Simulation summary

formula; space group; system; functional; remark; result
CuGePO; R3m, rhombohedral; -; HSE06; -; "calculated E_g^dir 1.698 eV; directional harmonic mean hole mass ⟨1/m_h*⟩⁻¹ 0.381 m_e"
ordered In1.5Al0.5O3; P-6m2, hexagonal; -; MACE-MPA-0 (machine-learned potential); -; V/N 12.7 Å³ per atom
Al3InGa2As2P4; C2, monoclinic; -; PET-OMAD-S (machine-learned potential); -; "longitudinal sound speed in the polycrystalline material 5.666 km s⁻¹; S-wave velocity of the polycrystalline material 3.127 km s⁻¹; Debye temperature Θ_D from the average sound velocity 370.8 K"
Rb2AsCl5; I4mm, tetragonal; -; r2SCAN; -; "volumetric mass density 2.801 g cm⁻³; average nearest-neighbor distance 2.665 angstrom; cell length a 7.505 angstrom; lattice parameter c 8.907 angstrom; average Rb-site bond length (10 nearest neighbors) 3.524 angstrom"
HfZrO4; Pmn21; -; r2SCAN; -; distance from hafnium to the furthest atom in its first coordination sphere 2.576 angstrom
BaMgSb; I4/mmm, tetragonal; -; PET-OMat-S (machine-learned potential); -; "Voigt–Reuss–Hill shear modulus 16.01 GPa; Young's modulus (Voigt–Reuss–Hill average) 40.81 GPa; elastic stiffness coefficient c11 56.22 GPa; elastic stiffness coefficient c12 32.08 GPa; elastic stiffness coefficient c13 10.92 GPa; elastic stiffness coefficient c33 54.59 GPa"
TaNbCSn; P-3m1, trigonal; -; r²SCAN+SOC; -; density of states N(E) averaged over approximately E_F ± 0.2 eV 0.392 states/eV per atom
ordered Ag2AuTa0.5Nb0.5S4; P-4m2, tetragonal; under biaxial strain of -2% in the (001) plane; HSE06; without LO-TO splitting; maximum zone-center phonon frequency (no LO-TO splitting) 405 cm-1
Cu2In; Cmcm, orthorhombic; -; HISS; -; V/N 15.2 Å³ per atom
Zn3Ir; I4/mmm, tetragonal; -; PBEsol; -; "density of states N(E) averaged over approximately E_F ± 0.2 eV 0.316 states/eV per atom; average v_F 6.622 10⁵ m/s; direction-averaged Drude plasma frequency 5.343 eV; free-carrier plasma energy in the ab plane 5.332 eV; free-carrier plasma energy in the c direction 5.364 eV; direction-averaged resistivity scaling figure of merit (ρ_0λ) 12.03 10⁻¹⁶ Ω m²"
CrMo3Ru2; R-3m, rhombohedral; -; r2SCAN; -; V/N 14.6 Å³ per atom
La4Ti3O12; R-3, rhombohedral; under biaxial strain of +0.75% in the (0001) plane; r2SCAN; -; static k value 67.1